Calculated properties

## rhombohedral Sc$_{3}$In$_{3}$SnSe$_{7}$ in #146
r2SCAN, of the electrons alone, at long wavelengths results
optical birefringence: 0.102
refractive index n: 3.623

## trigonal dicesium oxide in #164
r2SCAN, of the electrons alone, at long wavelengths results
optical birefringence: 0.087
refractive index n: 2.022